DFT-PBEsol gives interstitial Cl atom in a symmetric Mo(110)/amorphous Al₂O₃/Mo(110) structure (2.6 Å from the outermost electrode layer at interface 1, areal density 8.9×10¹³ cm⁻²) (remark: one site in one model; not checked against measurements) a formation energy at the electrode's Fermi level (against Cl2 molecules) of -1.85 eV.

DFT-HSE06 predicts that F_i in a supercell of m-ZrO₂(010) between TiN(001) electrode slabs with an added 5.5 O per nm² (in monoclinic ZrO₂, 10.8 Å from the outermost electrode plane at interface 1, 9.2×10¹³ cm⁻²) (remark: one site in one model; only one void was searched; not checked against measurements) has a formation energy at the electrode's Fermi level (against F2 molecules) of -2.08 eV.

DFT-PBEsol gives an O vacancy in a stack of monoclinic HfO₂(010) sandwiched between TiN(001) electrodes (interface 2, 2.2 Å from the electrode's outermost plane, site bonded to 4 Hf and 1 Ti, 9.4×10¹³ /cm²) (remark: one site in one model; not checked against measurements) a formation energy at the electrode's Fermi level (against O2 molecules) of 5.73 eV, a scavenging energy to move this site's O into the electrode (negative if favourable) (on an inner site of the electrode's N, which is pushed towards the interface or into it) of 5.68 eV, a scavenging energy to move this site's O into the electrode (negative if favourable) (in a vacancy of N that the electrode already has) of 1.48 eV and an energy to move this site's O to the nearer interface (negative if favourable) of 0.04 eV.

DFT-PBEsol predicts that interstitial F in a stack of orthorhombic Hf0.5Zr0.5O2 between TiN(111) electrodes (1.1 Å from the outermost electrode layer at interface 1, areal density 6.3×10¹³ cm⁻²) (remark: one site in one model; not checked against measurements) has a formation energy at the electrode's Fermi level (against F2 molecules) of -4.41 eV.